1. GeHf2O6 (C2): MACE-MPA-0 (machine-learned potential) bulk modulus 21 GPa
2. ZnCr$_2$Te$_4$ (Fd-3m): PET-OMat-S (machine-learned potential) volume 27 Å³/atom
3. CdIn2GeO4 (P-3m1), on the lattice of CdIn2SnO4: PBE+D3(BJ) mean distance to the nearest neighbour 2.089 Å, mean distance from the Ge site to its 6 nearest neighbours 2.086 Å
4. In5PAs4 (I-4m2), -1.5% uniaxial strain along [110]: PET-OMat-S (machine-learned potential) volume 29 Å³/atom
5. TlGaSSe (P-6m2): r²SCAN+rVV10 volume 26 Å³/atom
6. SbB3N4 (P-6m2): DFT-LDA density of states within about 0.2 eV of the Fermi level 0.267 states/eV per atom
7. ordered BaHf$_{0.5}$Zr$_{0.5}$O$_3$ (P4/mmm), -2.4% (110) biaxial strain, out-of-plane dimension fixed: HSE06@PBE calculated band gap 5.2 eV
8. LuInO3 (R-3c): SCAN calculated smallest direct gap 1.861 eV